First-principles data

- amorphous SiO2 with 4.1 OH per nm², band of the antisymmetric Si-O stretch of O bonded to two Si (one mode per cell) at the reacting site after the step O-H* + SiMe3(OEt) → O-SiMe3* + EtOH, 1.5 nm² cell: rev-vdW-DF2 (remark: one small patch, and a learned potential made the glass; the product may have lower forms) mean bond length ⟨r⟩ of the stretching bonds 1.649 angstrom
- bare (110) face of NiAl, Br atom (in Br3Si; bonded to Si; one of 2 alike) of reacted SiBr4 (split into Br3Si (on Al and Ni) and Br (on Al and Ni)), adsorbed at an areal density of 1.08/nm²: r2SCAN on r2SCAN+rVV10 geometries (remark: other products may be lower) ground-state Bader charge of Br -0.67 e, Br Bader charge (core-hole state, incl. hole charge) -0.03 e, gain in QTAIM electron population of the adsorbate due to the core hole (exaggerates the charge transfer) 0.68, initial-state ΔBE(Br 3d5/2) range across like atoms (max − min) 0.33 eV
- neutral loss of CH₃ on electron ionization of gas-phase NiPr (giving rearranged CH₃CHN⁺ + 2e⁻), parent molecule: isopropylnitrene: r2SCAN-D4//ωB97X-D3(BJ) (remark: not checked against measurements) thermochemical threshold at 0 K 7.35 eV
- amorphous InGaZnO₄ with 6.9 OH groups/nm², Ga atom (bonded to 3 C, and to O of the surface) of intact adsorbed GaEt3, adsorbed at an areal density of 0.86/nm²: r2SCAN ΔSCF on r2SCAN+rVV10 geometries (remark: not checked against measurements; one small patch, and a learned potential made the glass; the surface is metastable, as it has a lower form) core-level Ga 2p3/2 binding-energy shift (relative to Ga bonded to 3 C in gaseous GaEt3) -1.96 eV, initial-state part of the Ga 2p3/2 shift (relative to Ga bonded to 3 C in gaseous GaEt3) -1.04 eV, final-state (screening) part of the Ga 2p3/2 shift (relative to Ga bonded to 3 C in gaseous GaEt3) -0.92 eV
- second transition state in the aqueous cleavage of the Si-O bond of SiF3-OH by acid hydrolysis with H3O⁺, 3 further explicit waters, etchant at 1 mol/L, associative path; at this point: 2 H transfers: B3LYP-D4/C-PCM Si–O(leaving group) distance 1.720 angstrom, magnitude of the unstable-mode frequency 82 cm⁻¹
- [HfCl₄(OH)₂]2− in water, oct., spin mult. 1: ωB97M-V/SMD//B3LYP-D4 with no outer waters intrinsic atomic orbital partial charge on hafnium 1.32 e, average net charge per Cl ligand from IAO population analysis -0.59 e, average IAO charge per hydroxide ligand -0.48 e, IAO partial charge of the most positively charged hydrogen atom 0.394 e
- the gas-phase dissociative electron attachment e⁻ + ZrCl3(NCO) → ZrCl3 + NCO⁻: ωB97M-V//ωB97X-D3(BJ) (remark: not checked against measurements) thermochemical threshold at 0 K 1.48 eV
- fluorine-terminated m-HfO₂(1̄11) with a F surface density of 18.3 nm⁻², ligand transfer F* + AlCl(CH3)2 → Cl* + AlF(CH3)2, which hands Cl to a top Hf atom (originally bonded to 5 F and 3 O), 1.31 nm² surface cell: r2SCAN+rVV10 (remark: not checked against measurements; the starting site has a lower form; the surface is metastable, as it has a lower form) E_ads before reaction (negative = bound) -1.47 eV, E(adsorbed products) − E(separated reactants) -1.05 eV
- EI fragmentation of gaseous Ru(OH) to Ru⁺ (Ru(OH) + e⁻ → Ru⁺ + OH + 2e⁻): B2GP-PLYP-D3(BJ)//ωB97X-D3(BJ) (remark: not checked against measurements; an atom's spin-orbit lowering may be too small) thermochemical threshold at 0 K 10.41 eV
- amorphous InGaZnO_x (In/Ga/Zn molar ratio 2/1/3), O atom (bonded to 1 In, 1 Ga and 2 Zn; 3.62 Å from the defect) at interstitial H (charge +1; as a hydroxyl; nearest metals Zn at 2.5 Å, Zn at 2.5 Å, In at 2.7 Å, Zn at 2.7 Å and In at 3.0 Å): HSE06 on r2SCAN geometries (remark: such values missed their lab check; a learned potential made the glass) ¹⁷O quadrupole coupling constant (C_Q) 2.44 MHz
- Al₃Zr (zirconium trialuminide) [Pm3̄m, no. 221], Zr antisite on the Al site: r2SCAN + dilute-defect thermodynamics with r2SCAN vibrations (remark: not checked against measurements) log10 ceq (per lattice site) at 400 °C, stoichiometric composition -7.0, log10 ceq (per lattice site) at 400 °C, Al-rich by 0.2 at.% -11.2, log10 ceq (per lattice site) at 400 °C, Zr-rich by 0.2 at.% -2.7
- an isolated pair of neutral Zn and Pd atoms, lowest electronic state found: scalar-relativistic r2SCAN E(HOMO) at a distance of 0.3 Å -4.65 eV, E(HOMO) at a distance of 0.35 Å -5.48 eV, E(HOMO) at a distance of 0.4 Å -4.89 eV, E(HOMO) at a distance of 0.45 Å -5.69 eV, E(HOMO) at a distance of 0.5 Å -4.79 eV, E(HOMO) at a distance of 0.6 Å -4.89 eV
- gaseous NFCl2, name: dichlorofluoroamine: binary-encounter-Bethe (BEB) theory on Hartree-Fock orbitals with an ωB97M-V threshold (remark: not checked against measurements) electron-impact total ionization cross section (TICS) at 100 eV 8.18 Å², electron-impact total ionization cross section (TICS) at 200 eV 6.79 Å², electron-impact total ionization cross section (TICS) at 500 eV 4.12 Å², electron-impact total ionization cross section (TICS) at 1000 eV 2.53 Å²
- CH₃CCHCH* → CH₂CCHCH* + H* step on the Si-terminated PtSi(011) slab (axes b < a < c): harmonic transition-state theory on optB88-vdW//rev-vdW-DF2 (remark: the same calculation in rev-vdW-DF2 missed its lab check on barriers) base-10 logarithm of the forward reaction rate constant in s⁻¹ at 200 °C 2.2, base-10 logarithm of the forward reaction rate constant in s⁻¹ at 300 °C 4.0, base-10 logarithm of the forward reaction rate constant in s⁻¹ at 400 °C 5.3, log10 of the reverse rate constant in s⁻¹ at 300 °C, per site at unit coverages 1.5
- monoclinic gallium oxide, Cr at an interstitial site: DFT (r2SCAN) (remark: a lower state may be missing) unpaired-spin count for q = +4 2, unpaired-spin count for q = +3 3, unpaired-spin count for q = +1 5, unpaired-spin count for q = 0 4, on-site magnetic moment of Cr in the +4 charge state, integrated over the PAW sphere 1.93 μB, on-site magnetic moment of Cr in the +3 charge state, integrated over the PAW sphere 2.60 μB
- extra Mo atom in H-free amorphous silicon oxycarbide with 9% C, defect charge +2, EF at mid-gap, mean over cells (lowest-energy site in each): r2SCAN+rVV10 on r2SCAN geometries (remark: not checked against measurements; the glass is a bond-switching model) heat of solution relative to bulk Mo 4.97 eV, solution energy (atomic Mo reference) -1.02 eV